crystal & space group & functional & result \\
\hline
FeSi & C2/m & r²SCAN & ρλ along the worst axis 103 ×10⁻¹⁶ Ω m² \\
ZrAsH & P-6m2 & r²SCAN & Zr 4d PDOS at E$_F$ (states/eV/Zr atom) 0.007; As 4s PDOS at E$_F$ (states/eV/As atom) 0.00; As 4p PDOS at E$_F$ (states/eV/As atom) 0.00; H 1s PDOS at E$_F$ (states/eV/H atom) 0.00 \\